Calculated properties

An Ag atom occupying a Ge lattice site (AgGe) in rutile germanium oxide (charge -1, spin 1, about D2h symmetry, nucleus: Ge with 6 O at 1.84 to 1.92 Å, 3.44 Å from the atom with the most spin, mean of 4 alike) was studied in HSE06, where its e²qQ/h of ⁷³Ge equals 11.2 MHz, its quadrupole asymmetry parameter equals 0.76, its Voronoi spin population of the atom equals 0.001 electrons and its d contribution to the site's PAW-sphere spin magnetisation equals 0.001 electrons.